At the DFT (r2SCAN) level, zirconium substituting for carbon (ZrC) in 3C-carborundum shows a distance from the Zr atom to its nearest neighbour, C (charge +1) of 2.33 Å, a displacement of the Zr atom from the lattice site (charge +1) of 0.97 Å, a distance from the Zr atom to its nearest neighbour, Si (charge 0) of 2.33 Å and a displacement of the Zr atom from the lattice site (charge 0) of 0.99 Å.